{"compound": "wurtzite gallium(III) nitride", "space_group": "P6₃mc", "system": "(Ge_{Ga}–Fᵢ) defect complex, charge +1, spin 1/2, about C1 symmetry, nucleus: F with 1 Ga at 1.87 Å, part of the defect, 2.15 Å from the atom with the most spin", "method": "HSE06 hybrid DFT", "remark": "this charge is never the stable one; in a test radical the isotropic part was over 25% off the all-electron value", "Fermi contact hyperfine constant for ¹⁹F [MHz]": 325, "axial component b of the fluorine-19 hyperfine interaction (A∥ = a_iso + 2b) [MHz]": 132}